Calculated properties

r2SCAN+rVV10 run on trigonal silicon nitride (10-10)/rhombohedral bismuth telluride (0001) finished: work of separation = 0.718 J/m2, shortest nearest-neighbour distance across the interface = 2.06 Å, interfacial dipole shift = -0.176 eV
r2SCAN+rVV10 with HSE06 band edges run on cubic magnesium sulfide (100)/rhombohedral thallium bismuth sulfide (0001) heterojunction finished: Ev(MgS) - Ev(TlBiS2) = -1.81 eV, Ec(MgS) - Ec(TlBiS2) = 1.63 eV
r2SCAN+rVV10 run on monoclinic hafnium trisulfide (001)/tetragonal rubidium tetrafluoroaluminate (100) finished: work of separation = 0.228 J/m2, shortest nearest-neighbour distance across the interface = 3.01 Å, interfacial dipole shift = 0.0336 eV
r2SCAN+rVV10 run on Fm-3m TiN(100) on I4/mmm Pt2Si(101), fit 3 finished: work of separation = 1.68 J/m2, shortest nearest-neighbour distance across the interface = 2.17 Å, work function of TiN minus that of Pt2Si = -2.13 eV
r²SCAN run on Co3InSn2 (P6/mmm) finished: largest atomic magnetic moment = 1.21 Bohr magnetons, Js = 0.00 T, unsigned degree of spin polarisation at EF = 0.00 %, energy change from FM to the most stable non-FM ordering = -32 meV per magnetic atom
r2SCAN+rVV10 run on cubic aluminum (110)/cubic lithium antimonide (111), lattice match 2 finished: shortest nearest-neighbour distance across the interface = 2.64 Å, interfacial dipole shift = 1.38 eV
r2SCAN+rVV10 run on hexagonal Ta5N6 (10-12)/orthorhombic ditungsten carbide (010) finished: work of separation = 3.66 J/m2, shortest nearest-neighbour distance across the interface = 2.03 Å, work function of Ta5N6 minus that of W2C = -1.30 eV
r2SCAN+rVV10 run on trigonal palladium ditelluride (0001)/cubic germanium telluride (111) (remark: this method failed a lab check: work of separation) finished: work of separation = 0.625 J/m2
r2SCAN+rVV10 with HSE06 band edges run on tetragonal PZT 50/50 (110) [perovskite (100)]/cubic magnesium oxide (100) heterojunction finished: Ev(Pb2ZrTiO6) - Ev(MgO) = 0.771 eV
r2SCAN+rVV10 run on Fm-3m Ca(100) on P4/mmm Ca3BN3(110) (remark: this method failed a lab check: work of separation) finished: work of separation = 0.815 J/m2
r2SCAN+rVV10 with HSE06 band edges run on hexagonal magnesium telluride (11-20)/cubic magnesium selenide (100) heterojunction finished: Ev(MgTe) - Ev(MgSe) = 0.119 eV, Ec(MgTe) - Ec(MgSe) = 0.695 eV
r2SCAN+rVV10 with HSE06 band edges run on orthorhombic Ca3Ti2O7 (110)/rhombohedral iridium trifluoride (01-12) heterojunction finished: Ev(Ca3Ti2O7) - Ev(IrF3) = -1.15 eV, Ec(Ca3Ti2O7) - Ec(IrF3) = -0.344 eV